{"formula": "intermetallic Nb3Ru4Al", "sg": "I4/mmm", "xc": "optB88-vdW", "mean atomic volume [Å3/atom]": 15}